Compound; Case; Functional; Remark; Standard Gibbs energy change at 25 °C [kJ/mol]
aqueous conversion of [Cu(NH3)(H2O)4]²⁺ (square pyramidal, doublet) to [Cu(NH3)(H2O)3]²⁺ (square planar, doublet); liquid water as the balancing species; PBE0-D3(BJ)/SMD//B3LYP-D4 with no outer waters; not checked against measurements; 15.3
aqueous conversion of [WOF(OH)2(H2O)2] (distorted octahedral, doublet) to [WOF(OH)2(H2O)] (trigonal bipyramidal, doublet); liquid water as the balancing species; ωB97M-V/SMD//B3LYP-D4 with no outer waters; not checked against measurements; 8.8